BaSb2B2O7 in R32, Te on Sb's site by HSE06 hybrid DFT → ε(+/0) − Ev 2.96 eV, Ec − ε(+/0) 0.63 eV, ε(0/-) − Ev 3.04 eV, Ec − ε(0/-) 0.54 eV
rutile GeO2 in P42/mnm, Ge vacancy by r2SCAN meta-GGA (remark: the host may rearrange around v_Ge(-1); v_Ge can rearrange into a lower defect) → ε(-/2-) − Ev 0.58 eV
SrLaInO4 in Pca21, Zr on La's site by DD-RSH-CAM → ε(+/-) − Ev 4.87 eV, Ec − ε(+/-) 0.64 eV
tetradymite (Bi2Te2S), F replacing S by r2SCAN+rVV10 with HSE06 band edges (remark: further charges may be stable) → ε(+/0) − Ev 0.78 eV, Ec − ε(+/0) 0.00 eV
hexagonal Ga2S3, S-site vacancy, 6a site at (0.0, 0.35, 0.87) by HSE06 hybrid DFT (remark: further charges may be stable) → ε(2+/0) − Ev 1.03 eV, Ec − ε(2+/0) 1.89 eV
alpha-GaN, complex of Si replacing Ga and Mn replacing Ga by r2SCAN meta-GGA → ε(2+/+) − Ev 0.35 eV, ε(+/0) − Ev 1.02 eV
Ba3Hf2O7 in I4/mmm, interstitial Hf by HSE06 hybrid DFT → ε(4+/2+) − Ev 4.47 eV, Ec − ε(4+/2+) 0.71 eV
SbPS4 in P-1, Te on Sb's site, site 2i at 0.14 0.98 0.34 by HSE06 hybrid DFT (remark: further charges may be stable) → ε(+/-) − Ev 1.31 eV, Ec − ε(+/-) 1.43 eV
Ra2In2O5 (radium indium oxide) in Ima2, orthorhombic, Ra on the In site, crystallographic site 4b, atomic coordinates (0.25, 0.56, 0.02) by HSE06 hybrid DFT (remark: further charges may be stable) → ε(0/-) − Ev 0.83 eV, Ec − ε(0/-) 1.06 eV
Ca(OH)Cl in P63mc, F on O's site by r2SCAN with HSE06 band edges → ε(+/-) − Ev 4.02 eV, Ec − ε(+/-) 2.88 eV
3C-GaP, complex of a Ga-site vacancy and Mg replacing Ga by r2SCAN meta-GGA (remark: Mg_Ga–v_Ga(0) can rearrange into a lower defect; Mg_Ga–v_Ga(-1) can rearrange into a lower defect; Mg_Ga–v_Ga can rearrange into a lower defect) → ε(0/-) − Ev 0.24 eV
BiSbTe3 in P2/m, Zr on Bi's site by HSE06 hybrid DFT (remark: further charges may be stable) → ε(+/0) − Ev 0.64 eV, Ec − ε(+/0) 0.00 eV